Within hybrid DFT (HSE06), Sc3SiC (Pm-3m) is found to have a density of states within about 0.4 eV of the Fermi energy of 0.376 states/eV per atom. Within PET-OMat-S (machine-learned potential), RuCo4Si5 (P4/mmm) is found to have a bulk modulus B of 210 GPa. Within DFT (PBEsol), the (10-11) surface of V5Co8 (R-3m) (3.9 Å film) is found to have a mean nearest-neighbor separation of 2.285 Å, an extent of the slab's atomic coordinates along the surface normal of 3.107 Å and a shortest interatomic distance of 2.229 Å. Within r2SCAN+D3(BJ)-ATM, the (11-20) surface of Hf3ZrC2Sn2 (P3m1) (8.3 Å film) is found to have a density of states within about 0.2 eV of the Fermi energy of 0.479 states/eV per atom. Within DFT (LDA), Au8Ag3Al2(010) (Cmmm) (14.9 Å film) (remark: doubtful) is found to have a density of states within about 0.2 eV of the Fermi energy of 0.241 states/eV per atom. Within hybrid DFT (HSE06), Nb3B2 (P4/mbm) is found to have a density of states within about 0.4 eV of the Fermi energy of 0.246 states/eV per atom. Ag incorporated on the Hf sublattice (AgHf) in cubic Hf3N4 (I-43d) (1 in 24) was studied in DFT (PBEsol), where its ΔE_sub equals 8.93 eV. Si incorporated on the In sublattice (SiIn) in CsCl-type RhIn (Pm-3m) (1 in 16) was studied in DFT (r2SCAN), where its density of states within about 0.4 eV of the Fermi energy equals 0.509 states/eV per atom. Na3Sn2F6Cl (R-3c) was studied in DFT (PBEsol), where its elastic stiffness c13 equals 9.45 GPa, its elastic stiffness c33 equals 31.51 GPa, its elastic stiffness c44 equals 6.82 GPa and its Hill-averaged Poisson ratio equals 0.330. Within DFT (PBEsol), Si substituting for Ga in θ-CuGa2 (P4/mmm) (6.25% Si) is found to have a density of states within about 0.4 eV of the Fermi energy of 0.267 states/eV per atom. Ta incorporated on the Ti sublattice (Ta_Ti) in TiV2 (Fd-3m) (1 in 8) was studied in SCAN (remark: doubtful: it includes the strain energy of another functional's geometry), where its ΔE_sub equals -0.56 eV. MnFeCo20Ni2 (Amm2) was studied in HSEsol (remark: doubtful: the result may owe much to the strain of another method's geometry), where its net magnetization equals 1.84 μ_B/atom. Within hybrid DFT (HSE06), the (11-20) surface of NiCuSn6 (R-3) (9.3 Å film) (remark: doubtful) is found to have a density of states within about 0.2 eV of the Fermi energy of 0.247 states/eV per atom. Cu incorporated on the Pd sublattice (CuPd) in a sheet of PdSnSe4 (1 in 6) was studied in DFT (r2SCAN), where its calculated largest energy gap near the Fermi level equals 0.238 eV and its calculated ε(lowest unoccupied) − ε(highest occupied) equals 0.227 eV. Within DFT (r2SCAN), a neutral Ge antisite on the Ti site (GeTi) in Ti2CGe (R-3m) (28-atom cell) is found to have a density of states within about 0.4 eV of the Fermi energy of 0.443 states/eV per atom. MgPt3 (Pm-3m) was studied in PET-OMat-S (machine-learned potential), where its speed of sound (longitudinal, polycrystalline) equals 4.027 km s⁻¹, its transverse sound velocity vt of the polycrystalline aggregate equals 1.967 km s⁻¹ and its Debye temperature from elastic constants equals 263.7 K.